Calculated properties

According to r²SCAN+U, NiGeO₂ (P2₁) has a total magnetic moment per atom of 0.00 μB/atom.
According to r²SCANh, Ag₃PSe₄ (Pmn2₁) has a total magnetic moment per atom of 0.00 μB/atom.
At the r2SCAN meta-GGA level, TiMn2 (P63/mmc) shows a total magnetic moment per atom of 0.00 μB/atom.
According to r²SCAN+rVV10, Zn₂MgTe₂S (Imm2) has a total magnetic moment per atom of 0.00 μB/atom.
At the r²SCAN+rVV10 level, IrAuSe₄ (P2/m) shows a total magnetic moment per atom of 0.00 μB/atom.
According to HSE06 hybrid DFT, CuGdO₃ (R3̄c) has a total magnetic moment per atom of 0.00 μB/atom.
At the r2SCAN meta-GGA level, PbAl₁₂ (I4/mmm) shows a total magnetic moment per atom of 0.00 μB/atom.
At the HSE06 hybrid DFT level, K2SiS3 (C2/m) shows a total magnetic moment per atom of 0.00 μB/atom.
At the r²SCAN+U level, V₄Ca₃SrO₁₂ (Pm) shows a total magnetic moment per atom of 0.00 μB/atom.
According to r²SCANh, Cu₁₆Mo₇O₃₂Se (I222) has a total magnetic moment per atom of 0.00 μB/atom.
At the HSE06+D3 level, cadmium cyanamide (CdCN₂) (R3̄m) shows a total magnetic moment per atom of 0.00 μB/atom.
According to r²SCAN+rVV10, BiOSe (I4/mmm) has a total magnetic moment per atom of 0.00 μB/atom.
According to r2SCAN meta-GGA, cesium pentafluorotellurate(IV) (CsTeF₅) (Pnma) has a total magnetic moment per atom of 0.00 μB/atom.
At the r2SCAN meta-GGA level, VGa₃O₇ (R3m) shows a total magnetic moment per atom of 0.00 μB/atom.
At the r2SCAN meta-GGA level, Ga₂Ru₂SrC (P4/mmm) shows a total magnetic moment per atom of 0.00 μB/atom.
According to r²SCAN+rVV10, RhAsTe (P213) has a total magnetic moment per atom of 0.00 μB/atom.